r²SCAN predicts that Cu6Au3BeZn5 (space group Imm2, #44) has a mass density of 11.00 g/cm³, an energy above the convex hull of competing phases of 28 meV per atom, a cohesive energy per atom of 3.09 eV/atom and a D(E_F) of 0.24 per eV per atom.